Simulation summary

Formula & Space group & Theory & ω$_p$,min over all directions [eV] & max. eigenvalue of the ω$_p$ tensor [eV] & ω$_p$,a [eV] & Plasma frequency for light polarized along b [eV] & c-axis plasma frequency [eV] & √⟨v_F²⟩ [10⁵ m/s] \\
\hline
Gd$_3$Pd$_4$Zn$_4$ & #71 & r2SCAN & 2.73 & 4.56 & 4.56 & 2.96 & 2.73 & 4.64 \\
TiTa$_4$ & #12 & r2SCAN & 5.83 & 6.46 & 5.93 & 5.83 & 6.45 & 4.12 \\